{"compound": "In3Al2NP4", "space_group": "Cm", "system": "neutral P vacancy (next to 2 Al and 2 In), 30-atom cell, from the pure elements", "method": "HSE06 hybrid DFT", "remark": "doubtful: it includes the strain energy of another functional's geometry", "defect formation energy [eV]": 3.1}
{"compound": "(11-20)-oriented Li₂NbVSe₄ surface", "space_group": "P-6m2", "system": "5.1 Å slab", "method": "DFT (PBEsol)", "average nearest-neighbour interatomic distance [Å]": 2.467, "film thickness t from the outermost nuclear positions [Å]": 3.916, "closest atom–atom distance [Å]": 2.320}
{"compound": "B2 RuAl", "space_group": "Pm-3m", "system": "W substituting for Al, 1 in 16", "method": "r2SCAN meta-GGA", "substitution energy E_sub [eV]": 0.3}
{"compound": "Hf₃Ir₃GaGe₂", "space_group": "P-62m", "method": "PET-OMAD-S (machine-learned potential)", "formation energy from the elements [eV atom⁻¹]": -0.9}